DFT results

DFT-r2SCAN run on tetragonal SnO, K_Sn-Hᵢ pair, charge 0, C1 but nearly Cs symmetry, local vibrational mode: the 2nd highest of 3, a bend or wag of H across its bond to O (remark: the structure may be metastable in r2SCAN) finished: Δω_harm (H→D at the defect) = -296.4 1/cm, ν(H)/ν(D) (harmonic, H → D at the defect) = 1.404